Calculated properties

| formula | system | method | remark | stable charge across the gap of 4H-SiC [e] |
|---|---|---|---|---|
| C on Si's site near the interface of SiO2 on 4H-SiC(11-20) | 2.3 Å into the 4H-SiC from interface 1 | TASK | one site in one model; shallow levels aren't counted | 0.00 |